crystal	space group	case	functional	mean outward shift of the defect site's first shell of neighbours [Å]	largest shift of a host atom [Å]
Ti2TaMo6	C2/m	neutral Mo vacancy (14-fold site), 27-atom cell	DFT-r2SCAN	-0.021	0.114
La4Au2Ag3	P-3m1, no. 164	neutral Ag monovacancy (11-fold site), calculated in a cell of 36 atoms	DFT-PBEsol	-0.190	2.375
YSc2Zn	P4mm, no. 99	neutral Sc monovacancy (4-fold site), calculated in a cell of 32 atoms	DFT-r2SCAN	-0.492	0.492
Sn3Se4	R-3m, no. 166	neutral Se monovacancy (6-fold site), calculated in a cell of 28 atoms	r2SCAN+rVV10	-0.104	0.218